DFT results

Formula  Case  Functional  Remark  QTAIM charge of the reacting Cu atom at the transition state [e]  QTAIM charge of the reacting C atom at the transition state [e]  QTAIM charge of the reacting H atom at the transition state [e]
clean Cu(111) surface  reaction Ru(EtCp)2 → C14H17Ru* + H* (by C-H scission; Ru(EtCp)2 = bis(ethylcyclopentadienyl)ruthenium) at a full inhibitor layer of pivalic acid (bound by tBuCOOH → C5H9O2* + ½ H2; 3.4 per nm²), 1.48 nm² cell  r2SCAN+rVV10  an unconfirmed saddle; the inhibitors move aside, over an unknown barrier  0.19  -0.16  -0.14